First-principles data

DFT (PBEsol) predicts that Co$_4$P$_4$Se$_3$S [R3, no. 146] has an average volume per atom of 13.7 Å³/atom.
r2SCAN meta-GGA predicts that the Pt-Ni-Pb compound Pt$_2$Ni$_3$Pb$_4$ [P3m1, no. 156] (-1.5% biaxial strain in the (0001) plane) has an average volume per atom of 18.6 Å³/atom.